When ZrCu$_2$Zn in #225 is calculated with HSE06, the N(E) within ~0.4 eV of E$_F$ is 0.283 states/eV per atom.

We ran optB88-vdW on Br substituting for S (Br$_{\mathrm{S}}$) (site 5 of 8) in TaNb$_2$WS$_8$ in #160 (site fraction 1/24) and found that its N(E) within ~0.4 eV of E$_F$ is 0.513 states/eV per atom.

When W substituting for Sn (W$_{\mathrm{Sn}}$) in cubic niobium-tin (site fraction 1/8) is calculated with HISS, the N(E) within ~0.4 eV of E$_F$ is 0.791 states/eV per atom.

We ran PBEsol on Rb$_2$FeH$_4$ in #139 and found that its N(E) within ~0.4 eV of E$_F$ is 0.761 states/eV per atom, its spin polarisation of the electronic states near the Fermi level is -97.05 % and its highest spin magnetic moment among all atomic sites is 1.936 μ_B.

When Cu$_6$AlSn in #187 is calculated with MGGAC, the N(E) within ~0.4 eV of E$_F$ is 0.282 states/eV per atom.

We ran LDA on IrCuIn$_4$ in #69 and found that its N(E) within ~0.4 eV of E$_F$ is 0.513 states/eV per atom.

When a neutral Ga vacancy in BaAg2GaGe in P4/nmm (30-atom cell) is calculated with HSE06, the N(E) within ~0.4 eV of E$_F$ is 0.478 states/eV per atom.

We ran r2SCAN+SOC on ZrCuAl$_2$ in #123 and found that its N(E) within ~0.4 eV of E$_F$ is 0.381 states/eV per atom.